We ran DFT (r2SCAN) on the (0001) surface of AcThN2 (space group R-3m) and found that its specific surface energy is 1.14 J/m2.
We ran r²SCAN on beryllium-doped BAs with a dopant concentration of 10^18.5 cm⁻³, annealed at 575 °C after growth at 900 °C, an anion share of 0.25 and a hydrogen partial pressure of 10^−3 bar (remark: in holes, at the solubility limit) and found that its base-10 logarithm of the doping limit per cm³ is 19.52.